Computed values

Compound  Space group  System  Method  Result
Pb4CdTeSe4  I4/m  -  PET-MAD-S 1.6 (machine-learned potential)  c44 10.35 GPa; highest phonon frequency at q = 0 for the cell used in the calculation 130.9 1/cm; isotropic Poisson ratio (VRH) 0.311; longitudinal acoustic velocity (polycrystalline average) 2.970 km/s; shear sound speed (polycrystalline) 1.555 km/s; Debye temperature derived from elastic moduli 167.8 K
SrPtGe2  R-3m  -  MACE-MPA-0 (machine-learned potential)  c44 32.33 GPa; isotropic Poisson ratio (VRH) 0.343; longitudinal acoustic velocity (polycrystalline average) 3.531 km/s; shear sound speed (polycrystalline) 1.726 km/s; Debye temperature derived from elastic moduli 205.1 K
CaCdC2N4  R-3m  1 + 1 superlattice  PET-OMAD-S (machine-learned potential)  c44 7.23 GPa; isotropic Poisson ratio (VRH) 0.391; longitudinal acoustic velocity (polycrystalline average) 5.512 km/s; shear sound speed (polycrystalline) 2.331 km/s; Debye temperature derived from elastic moduli 328.5 K
HfCuSiP  P4/nmm  -  PET-OMAD-S (machine-learned potential)  c44 84.92 GPa; isotropic Poisson ratio (VRH) 0.255; longitudinal acoustic velocity (polycrystalline average) 5.494 km/s; shear sound speed (polycrystalline) 3.150 km/s; Debye temperature derived from elastic moduli 426.4 K
Ta3AsP2  P-6m2  -  PET-OMat-S (machine-learned potential)  c44 189.2 GPa; isotropic Poisson ratio (VRH) 0.236; longitudinal acoustic velocity (polycrystalline average) 5.528 km/s; shear sound speed (polycrystalline) 3.249 km/s; Debye temperature derived from elastic moduli 421.6 K
trigonal Cd3 Se5 Te1 Zn3  P3m1  -  Stillinger-Weber (force field)  c44 24.05 GPa; isotropic Poisson ratio (VRH) 0.292; longitudinal acoustic velocity (polycrystalline average) 4.204 km/s; shear sound speed (polycrystalline) 2.278 km/s; Debye temperature derived from elastic moduli 255.4 K
rhombohedral Cu3 S2 Se1  R3m  -  SevenNet-0 (machine-learned potential)  c44 13.64 GPa; isotropic Poisson ratio (VRH) 0.418; longitudinal acoustic velocity (polycrystalline average) 4.487 km/s; shear sound speed (polycrystalline) 1.684 km/s; Debye temperature derived from elastic moduli 214.4 K
K6OSI2  Fm-3m  -  DFT (PBEsol)  c44 5.83 GPa; isotropic Poisson ratio (VRH) 0.274; longitudinal acoustic velocity (polycrystalline average) 3.373 km/s; shear sound speed (polycrystalline) 1.882 km/s; Debye temperature derived from elastic moduli 191.2 K
TiNiRu5  P4/mmm  -  PET-OMat-S (machine-learned potential)  c44 67.88 GPa; isotropic Poisson ratio (VRH) 0.393; longitudinal acoustic velocity (polycrystalline average) 5.354 km/s; shear sound speed (polycrystalline) 2.245 km/s; Debye temperature derived from elastic moduli 310.1 K
trigonal N6 Nb1 V2 Zr3  P3m1  -  MACE-MPA-0 (machine-learned potential)  c44 123.0 GPa; isotropic Poisson ratio (VRH) 0.314; longitudinal acoustic velocity (polycrystalline average) 7.328 km/s; shear sound speed (polycrystalline) 3.817 km/s; Debye temperature derived from elastic moduli 574.0 K
tetragonal Ag1 Au2 Y1  I4/mmm  -  MACE-MPA-0 (machine-learned potential)  c44 31.68 GPa; isotropic Poisson ratio (VRH) 0.431
hexagonal ordered Ta₀.₅Nb₁.₅CN  P-6m2  -  PET-OMat-S (machine-learned potential)  c44 123.9 GPa; isotropic Poisson ratio (VRH) 0.288; longitudinal acoustic velocity (polycrystalline average) 7.215 km/s; shear sound speed (polycrystalline) 3.940 km/s; Debye temperature derived from elastic moduli 586.5 K
hexagonal Ag1 S1 Tl1  P-6m2  -  MACE-MPA-0 (machine-learned potential)  c44 9.56 GPa; isotropic Poisson ratio (VRH) 0.406; longitudinal acoustic velocity (polycrystalline average) 2.557 km/s; shear sound speed (polycrystalline) 1.016 km/s; Debye temperature derived from elastic moduli 116.0 K
trigonal Ag1 Cu2 Pd3  P-3m1  -  PET-OMat-S (machine-learned potential)  c44 44.41 GPa; isotropic Poisson ratio (VRH) 0.337; longitudinal acoustic velocity (polycrystalline average) 4.446 km/s; shear sound speed (polycrystalline) 2.204 km/s; Debye temperature derived from elastic moduli 301.0 K
rhombohedral Al6 As5 Bi2 Ga1  R3m  -  DFT (PBEsol)  c44 27.53 GPa; isotropic Poisson ratio (VRH) 0.284; longitudinal acoustic velocity (polycrystalline average) 4.546 km/s; shear sound speed (polycrystalline) 2.499 km/s; Debye temperature derived from elastic moduli 282.8 K
trigonal Cd3 S5 Se1 Zn3  P3m1  -  PET-OMAD-S (machine-learned potential)  c44 19.52 GPa; isotropic Poisson ratio (VRH) 0.341; longitudinal acoustic velocity (polycrystalline average) 4.452 km/s; shear sound speed (polycrystalline) 2.185 km/s; Debye temperature derived from elastic moduli 259.0 K
tetragonal Sb1 Y1 Zn5  P4/mmm  -  SevenNet-0 (machine-learned potential)  c44 3.65 GPa; isotropic Poisson ratio (VRH) 0.417; longitudinal acoustic velocity (polycrystalline average) 3.308 km/s; shear sound speed (polycrystalline) 1.245 km/s; Debye temperature derived from elastic moduli 153.3 K
rhombohedral Al1 Ga2 N5 Tl2  R3m  -  DFT (PBEsol)  c44 53.17 GPa; isotropic Poisson ratio (VRH) 0.306; longitudinal acoustic velocity (polycrystalline average) 5.406 km/s; shear sound speed (polycrystalline) 2.859 km/s; Debye temperature derived from elastic moduli 400.9 K
InGaSeTe  P3m1  -  rVV10  c44 7.23 GPa; isotropic Poisson ratio (VRH) 0.289
tetragonal Ga2 S5  I4/m  -  PET-MAD-S 1.6+D3(BJ) (machine-learned potential)  c44 25.91 GPa; isotropic Poisson ratio (VRH) 0.158; longitudinal acoustic velocity (polycrystalline average) 4.736 km/s; shear sound speed (polycrystalline) 3.018 km/s; Debye temperature derived from elastic moduli 361.6 K
RbLiZnF6  P312  -  DFT (PBEsol)  c44 12.65 GPa; isotropic Poisson ratio (VRH) 0.351; longitudinal acoustic velocity (polycrystalline average) 3.459 km/s; shear sound speed (polycrystalline) 1.658 km/s; Debye temperature derived from elastic moduli 222.8 K
rhombohedral Bi1 Cs1 Te2  R3m  -  PET-OMat-S+D3(BJ) (machine-learned potential)  c44 16.94 GPa; isotropic Poisson ratio (VRH) 0.288; longitudinal acoustic velocity (polycrystalline average) 2.675 km/s; shear sound speed (polycrystalline) 1.459 km/s; Debye temperature derived from elastic moduli 141.6 K
GaAsO3  R3m  -  DFT (PBEsol)  c44 8.24 GPa
tetragonal Si1 Ti1 Zr1  P4/nmm  -  PET-OMat-S (machine-learned potential)  c44 67.44 GPa; isotropic Poisson ratio (VRH) 0.306
rhombohedral Br1 Ca2 Cu1 O2  R-3m  -  PET-OMAD-S+D3(BJ) (machine-learned potential)  c44 26.56 GPa; isotropic Poisson ratio (VRH) 0.307; longitudinal acoustic velocity (polycrystalline average) 5.203 km/s; shear sound speed (polycrystalline) 2.743 km/s; Debye temperature derived from elastic moduli 348.7 K
rhombohedral ordered Rb₀.₈Li₀.₂I  R-3m  -  MACE-MPA-0 (machine-learned potential)  c44 8.15 GPa; isotropic Poisson ratio (VRH) 0.404; longitudinal acoustic velocity (polycrystalline average) 2.126 km/s; shear sound speed (polycrystalline) 0.852 km/s; Debye temperature derived from elastic moduli 80.15 K
rhombohedral Al4 As3 Ga1 N2  R3m  -  PET-OMat-S (machine-learned potential)  c44 34.14 GPa; isotropic Poisson ratio (VRH) 0.318; calculated Vickers hardness (empirical relation) 5.322 GPa; longitudinal acoustic velocity (polycrystalline average) 5.749 km/s; shear sound speed (polycrystalline) 2.973 km/s; Debye temperature derived from elastic moduli 378.6 K
Ba4ZnAl  P4/mmm  -  DFT (PBEsol)  c44 9.95 GPa; isotropically averaged Drude plasma energy 2.864 eV; intraband plasma frequency ωp (E ∥ ab) 3.297 eV; ħω_p,c 1.693 eV; direction-averaged ρλ 25.84 10⁻¹⁶ Ω m²; in-plane ρλ product 20.28 10⁻¹⁶ Ω m²
tetragonal Ag1 Cu1 In2 Se4  I-42m  -  PET-OMat-S (machine-learned potential)  c44 23.77 GPa; isotropic Poisson ratio (VRH) 0.348; longitudinal acoustic velocity (polycrystalline average) 3.594 km/s; shear sound speed (polycrystalline) 1.737 km/s; Debye temperature derived from elastic moduli 193.6 K
rhombohedral Br6 Sn1 Zr1  R-3  -  PET-OMAD-S (machine-learned potential)  c44 14.14 GPa; isotropic Poisson ratio (VRH) 0.236; longitudinal acoustic velocity (polycrystalline average) 2.542 km/s; shear sound speed (polycrystalline) 1.494 km/s; Debye temperature derived from elastic moduli 156.2 K
rhombohedral Al2 Lu1 O6 Y1  R-3  -  SevenNet-l3i5 (machine-learned potential)  c44 56.74 GPa; isotropic Poisson ratio (VRH) 0.285; longitudinal acoustic velocity (polycrystalline average) 6.625 km/s; shear sound speed (polycrystalline) 3.635 km/s; Debye temperature derived from elastic moduli 517.7 K
trigonal Cu2 Sr1 Zn2 Zr1  P-3m1  -  PET-OMAD-S (machine-learned potential)  c44 15.09 GPa; isotropic Poisson ratio (VRH) 0.313; longitudinal acoustic velocity (polycrystalline average) 4.002 km/s; shear sound speed (polycrystalline) 2.090 km/s; Debye temperature derived from elastic moduli 259.3 K